Computed values

crystal  system  method  remark  result
single hydrogen atom at an oxygen vacancy site in a-Ga2O3  averaged over sites  r2SCAN meta-GGA  a learned potential made the glass; not checked against measurements  lowest single-hop barrier from metal-bound H to hydroxyl, charge state +1 1.36 eV; min. hopping barrier (single hop), H moving among metals, charge state +1 1.61 eV
NaCl-type AlN with Yb substituting 33.3% of the cations  0 GPa, Al32Yb16N48 quasirandom supercell, single configuration  r2SCAN+rVV10  the same calculation in HSE06 missed its lab check; 4f levels left out  calculated E_gap (counting any defect levels) 2.0 eV